{"formula": "(101) surface of α-cristobalite SiO2 with a single-silanol density of 4.9 nm⁻²", "case": "O atom (in C10H12HfLaO3; bonded to Hf and La; accepting an H bond from O) of the adsorbed product of the step Hf-O-H* + LaCp3 → Hf-O-La(C5H5)2* + CpH (earlier: HfCl4 binds at O-H and loses Cl as HCl, then H2O replaces the grafted group's Cl with OH, releasing HCl (three times)), surface coverage 0.61 nm⁻²", "xc": "PBEsol ΔSCF on r²SCAN+rVV10 geometries", "remark": "its lab check passed, but had no case like this; the product may have lower forms", "core-level O 1s binding energy (from the vacuum level of the adsorbate-free surface, calibrated to one measured line) [eV]": 535.68, "core-level O 1s binding-energy shift (relative to the substrate's own line) [eV]": -2.26}